{"formula": "F dopant at the O site of amorphous Ga-Zn-O with cation ratio Ga:Zn = 2:1", "case": "at an O site originally bonded to Ga at 1.84 Å, Ga at 1.86 Å, Ga at 1.87 Å", "xc": "HSE06 (relaxed in HSE06)", "remark": "a learned potential made the glass; not checked against measurements; one site in one model", "V_O filling energy per ½F2 (charge 0 vacant, +1 occupied, εF at the CBM, negative if energy is released) [eV]": -3.68, "V_O filling energy per ½F2 (charge +2 vacant, +1 occupied, εF at the CBM, negative if energy is released) [eV]": -5.55}
{"formula": "hydroxylated (10-10) facet of hexagonal wurtzite ZnO holding 3.0 H2O molecules per nm² alongside 3.0 terminal and 3.0 bridging OH groups per nm²", "case": "band of the rock of OH2 bonded to Zn (mixed with the wag of OH2 bonded to Zn; bend of OH bonded to three Zn; 4 modes per cell), 1.3 nm² cell", "xc": "r²SCAN+rVV10", "remark": "such values missed their lab check in r2SCAN+rVV10", "harmonic wavenumber of the lowest mode in the band [cm^-1]": 1014, "harmonic vibrational frequency of the band's highest mode [cm^-1]": 1027}